Calculations on a surface O atom (bonded to H and 2 Hf; accepting an H bond from O, donating an H bond to O; 0.2 Å below the adsorbate-free surface's top heavy atom) beside reacted HCOOH (split into CHO2 (on Hf) and H (on O)) on hydroxyl-covered monoclinic HfO₂(001) with a bridging OH density of 7.6 × 10¹⁴ cm⁻² (coverage = 0.95/nm2) with r2SCAN on r2SCAN+rVV10 geometries (remark: other products may be lower) yield a Bader charge on O in the ground state of -1.35 e and a q_Bader(O) with the core hole (hole charge included) of -0.83 e.